First-principles data

We ran PET-OMat-S (machine-learned potential) on body-centered cubic V and found that its isotropic shear modulus μ (Hill approximation) is 11.83 GPa, its E_VRH is 34.67 GPa, its elastic stiffness coefficient c11 is 236.2 GPa, its elastic stiffness coefficient c12 is 130.8 GPa, its elastic stiffness coefficient c44 is 1.16 GPa and its isotropic Poisson ratio (VRH) is 0.465. In the lab, it shows a shear modulus of 46.7 GPa (A2), a Young's modulus of 130 GPa (293 K), a C11 of 230 GPa (single crystal, 298 K), a C12 of 118.7 GPa (bcc, single crystal, 298 K), a C44 of 43 GPa (single crystal, 300 K) and a Poisson's ratio of 0.365 (isotropic). When Sc3Ru2Ir (P-3m1) is calculated with GGA-PBEsol, the elastic stiffness coefficient c33 is 251.6 GPa, the elastic stiffness coefficient c44 is 80.93 GPa, the isotropic Poisson ratio (VRH) is 0.310, the longitudinal acoustic velocity (polycrystalline average) is 5.349 km s⁻¹, the polycrystalline transverse sound velocity is 2.804 km s⁻¹ and the Debye temperature (elastic) is 371.1 K. When In3LaY2Ga3 (Amm2) is calculated with WC, the density of electronic states g(E) within roughly 0.4 eV on either side of the Fermi level is 0.578 states/eV per atom. When the point defect Ag_Al× (site 2 of 3) in Ag4Al3 (R3m) (periodic cell with 28 atoms) is calculated with r²SCAN, the density of electronic states g(E) within roughly 0.4 eV on either side of the Fermi level is 0.276 states/eV per atom. When Sc2AsSe (P63/mmc) is calculated with DFT-LDA (remark: doubtful: it includes the strain energy of another functional's geometry), the ΔEf is -1.63 eV per atom. We ran GGA-PBEsol on HfNiGe (Pnma) and found that its volume is 14.9 Å3/atom. When NbO2 (P21/c) is calculated with r²SCAN, the ΔEf is -2.85 eV per atom. As measured, NbO2 (I41/a) has a formation enthalpy of -194 kcal/mol (298 K). We ran HSE on the (110) surface plane of Pd4CuAl3 (P4/mmm) (6.4 Å thick film) and found that its WF is 4.80 eV. When SrPbTi6O14 (Pm) is calculated with MACE-MPA-0+D3(BJ) (machine-learned potential), the B0 is 133 GPa. When the (100) surface plane of HfCoSi3 (Cmmm) (7.6 Å thick film) is calculated with GGA-PBEsol, the density of electronic states g(E) within roughly 0.2 eV on either side of the Fermi level is 0.615 states/eV per atom. We ran HSE on the point defect B_i× in MnPd14Ag (P4/mmm) (periodic cell with 32 atoms) (remark: doubtful) and found that its total magnetization of the cell is 15.85 Bohr magnetons. When the (11-20) surface plane of Y2NiZnO6 (R-3) (5.4 Å thick film) is calculated with HSE, the average nearest-neighbor distance ⟨dNN⟩ is 1.923 Å, the z_max − z_min of the slab's atomic positions is 4.821 Å and the min. internuclear distance is 1.776 Å. We ran GGA-PBEsol on the point defect As_Ga× (site 1 of 3) in InGa3Al2As6 (Pm) (48-atom host supercell, chemical potentials taken from the elemental phases) and found that its E_f is 1.81 eV. We ran r2SCAN+SOC on Y substituting for Ca in CaSc2Pt3 (P4/mmm) (1 in 4) (remark: doubtful: it includes the strain energy of another functional's geometry) and found that its substitution energy E_sub is -0.54 eV. When SiGe4C3 (I-42m) is calculated with HSE, the calculated bandgap is 1.09 eV. When the (010) surface plane of BaScCuSe3 (P21/m) (8.0 Å thick film) is calculated with AM05, the VBM depth below vacuum is 4.61 eV. We ran SevenNet-0 (machine-learned potential) on a neutral F interstitial in BaO2F (R3m) (32-atom cell, from the pure elements) and found that its E_f is -2.28 eV. We ran r²SCAN on the point defect Va_Sb× in VFeSb (P63/mmc) (36-atom host supercell, chemical potentials taken from the elemental phases) (remark: doubtful) and found that its E_f is -4.77 eV. When Fe2P2O7 (P21/c) is calculated with PBEsol+DMFT, the maximum long-time d-shell magnetic moment in the paramagnetic phase is 3.876 Bohr magnetons and the maximum short-time (τ = 0) d-shell moment is 3.893 Bohr magnetons. When a sheet of Ga2TeSe (Pnma) (1 layer) is calculated with DFT-LDA, the VBM depth below vacuum is 5.62 eV. When the point defect S_i× in Mo3S3I (R-3) (periodic cell with 28 atoms) is calculated with r²SCAN, the maximum host-atom displacement Δr_max is 0.781 Å. When a (110)-oriented slab of PdNi2Zn3 (slab thickness of about 8 Å) is calculated with DFT-LDA, the WF is 4.60 eV. We ran GGA-PBEsol on PbAl2TiO6 (C2/c) and found that its volume is 13.4 Å3/atom. We ran HSE on the point defect H_i× in Ba3Hf2MnO9 (P-3m1) (periodic cell with 30 atoms) and found that its maximum host-atom displacement Δr_max is 0.249 Å.